Calculated properties

gas-phase reaction AlH2(dmap) → AlH2(CH3NCH2CH(CH3)O) + CH3, dmap: 1-dimethylamino-2-propoxide | optB88-vdW//PBE0-D3(BJ) (remark: not checked against measurements) | heat of reaction, ΔH, at 298 K 296.2 kJ/mol
gas-phase reaction Si2H6 + NH3 → SiH2(SiH3)(NH2) + H2 | PBE0-D3(BJ) | ΔrH(298 K) -21.6 kJ/mol | molar reaction entropy Δ_rS_m at 298 K and 1 bar -5 J/(mol K)
gas-phase reaction Mo(NEtMe)6 + NH3 → Mo(NH2)(NEtMe)5 + HNEtMe | ωB97M-V//PBE0-D3(BJ) (remark: not checked against measurements) | ΔrH(298 K) 1.0 kJ/mol | Gibbs free energy of reaction at 298 K and 1 bar -15 kJ/mol | Gibbs free energy of reaction at 500 K and 1 bar -26 kJ/mol | Gibbs free energy of reaction at 700 K and 1 bar -37 kJ/mol
the gas-phase ligand exchange MoO2F2 + Al(CH3)3 → MoO2(CH3)F + Al(CH3)2F | CCSD(T)//ωB97X-D3(BJ) (remark: not checked against measurements) | reaction enthalpy ΔHr (298 K) -86.3 kJ/mol
gas-phase formation of Al(CH₃)₂I and SiH₃I from AlH(CH₃)₂ and SiH₂I₂ via ligand exchange | PW6B95-D3(BJ)//ωB97X-D3(BJ) (remark: not checked against measurements) | reaction enthalpy ΔHr (298 K) -82.5 kJ/mol
the gas-phase ligand exchange HfF4 + Al(CH3)2Cl → HfClF3 + Al(CH3)2F | ωB97M-V//ωB97X-D3(BJ) (remark: not checked against measurements) | reaction enthalpy ΔHr (298 K) -1.2 kJ/mol | free enthalpy of reaction ΔrG at 100 °C and 1 bar -6.3 kJ/mol | free enthalpy of reaction ΔrG at 200 °C and 1 bar -7.5 kJ/mol | free enthalpy of reaction ΔrG at 300 °C and 1 bar -8.8 kJ/mol | free enthalpy of reaction ΔrG at 400 °C and 1 bar -10.0 kJ/mol
gas-phase reaction Rh(hfac)3 + H2 → RhH(hfac)2 + Hhfac, hfac: hexafluoroacetylacetonato | r2SCAN-D4//PBE0-D3(BJ) (remark: not checked against measurements) | ΔrH(298 K) 87.4 kJ/mol
gas-phase oxidative addition Ir(EtCp) + HI → IrH(EtCp)I | CCSD(T)//ωB97X-D3(BJ) (remark: the same calculation in ωB97M-V missed its lab check on transition metals' reaction enthalpies; strong spin-orbit coupling is left out) | reaction enthalpy ΔHr (298 K) -405.1 kJ/mol
gas-phase reaction Si(NMe2)3(NEtMe) → SiH(NMe2)3 + MeN=CHMe | PBE0-D3(BJ) (remark: not checked against measurements) | ΔrH(298 K) 151.5 kJ/mol | molar reaction entropy Δ_rS_m at 298 K and 1 bar 191 J/(mol K)
the gas-phase reaction HfI4 + SiH3OSiOSiH3 → Hf(SiI(OSiH3)2)I3, second reactant: a molecular model of a twofold Si, which is a silylene; surface modeled: silica | PW6B95-D3(BJ)//ωB97X-D3(BJ) (remark: not checked against measurements; the new group bends back onto the metal, which a surface may not allow; the bond is only partly broken in the product) | reaction enthalpy ΔHr (298 K) -79.1 kJ/mol
reaction of SnCl₂ with Si₂H₆ to form Sn(SiH₃)Cl and SiH₃Cl in the gas phase | PBE0-D3(BJ)//ωB97X-D3(BJ) (remark: not checked against measurements) | reaction enthalpy ΔHr (298 K) 48.0 kJ/mol
gas-phase reaction SiI3N(C(CH3)(NCH(CH3)2))(CH(CH3)2) → SiI2N(C(CH3)(NCH(CH3)2))(CH(CH3)2) + I | rev-vdW-DF2//PBE0-D3(BJ) | heat of reaction, ΔH, at 298 K 229.4 kJ/mol